## ZrPdPtAl (F-43m)
r2SCAN meta-GGA results
reflectance (450 nm): 30 %
reflectance (550 nm): 40 %
reflectance (633 nm): 42 %
reflectance (650 nm): 43 %

## TiNbAs (Pmmn)
r2SCAN meta-GGA results
reflectance (450 nm): 53 %
reflectance (550 nm): 55 %
reflectance (633 nm): 56 %
reflectance (650 nm): 56 %

## Lu<sub>2</sub>OsPd (P4/mmm)
r2SCAN meta-GGA results
reflectance (450 nm): 47 %
reflectance (550 nm): 52 %
reflectance (633 nm): 52 %
reflectance (650 nm): 53 %

## Mg<sub>4</sub>Zn<sub>3</sub> (P6/mmm)
r2SCAN meta-GGA results
reflectance (450 nm): 83 %
reflectance (550 nm): 86 %
reflectance (633 nm): 84 %
reflectance (650 nm): 83 %

## LaRh4Ga6 (P-6m2)
r2SCAN meta-GGA results
reflectance (450 nm): 51 %
reflectance (550 nm): 60 %
reflectance (633 nm): 62 %
reflectance (650 nm): 62 %

## NbRh<sub>4</sub>Pt<sub>4</sub> (I4/mmm)
r2SCAN meta-GGA results
reflectance (450 nm): 69 %
reflectance (550 nm): 68 %
reflectance (633 nm): 67 %
reflectance (650 nm): 67 %

## ZrCuGa (P6<sub>3</sub>/mmc)
r2SCAN meta-GGA results
reflectance (450 nm): 49 %
reflectance (550 nm): 52 %
reflectance (633 nm): 55 %
reflectance (650 nm): 55 %

## LaFeAl<sub>3</sub> (Pm-3m)
r2SCAN meta-GGA results
reflectance (450 nm): 46 %
reflectance (550 nm): 48 %
reflectance (633 nm): 46 %
reflectance (650 nm): 46 %

## Zr<sub>4</sub>PdPt<sub>3</sub> (Pm)
r2SCAN meta-GGA results
reflectance (450 nm): 44 %
reflectance (550 nm): 51 %
reflectance (633 nm): 52 %
reflectance (650 nm): 53 %

## La<sub>5</sub>AsTe<sub>4</sub> (I4/mmm)
r2SCAN+rVV10 results
reflectance (450 nm): 20 %
reflectance (550 nm): 20 %
reflectance (633 nm): 18 %
reflectance (650 nm): 17 %

## TaRu<sub>2</sub>Zn (Fm-3m)
r2SCAN meta-GGA results
reflectance (450 nm): 48 %
reflectance (550 nm): 52 %
reflectance (633 nm): 50 %
reflectance (650 nm): 50 %

## La<sub>3</sub>CuAu<sub>2</sub>In<sub>3</sub> (P-62m)
r2SCAN meta-GGA results
reflectance (450 nm): 47 %
reflectance (550 nm): 59 %
reflectance (633 nm): 59 %
reflectance (650 nm): 59 %

## AgBiO3 (R-3)
r2SCAN meta-GGA results
reflectance (450 nm): 18 %
reflectance (550 nm): 24 %
reflectance (633 nm): 25 %
reflectance (650 nm): 26 %

## ZrPd<sub>7</sub> (I4/mmm)
r2SCAN meta-GGA results
reflectance (450 nm): 56 %
reflectance (550 nm): 65 %
reflectance (633 nm): 64 %
reflectance (650 nm): 63 %

## Pr<sub>2</sub>InGe<sub>2</sub> (P4/mbm)
r2SCAN meta-GGA results
reflectance (450 nm): 53 %
reflectance (550 nm): 53 %
reflectance (633 nm): 57 %
reflectance (650 nm): 57 %

## ScMo<sub>13</sub>P<sub>9</sub> (P-6m2)
r2SCAN meta-GGA results
reflectance (450 nm): 54 %
reflectance (550 nm): 55 %
reflectance (633 nm): 55 %
reflectance (650 nm): 56 %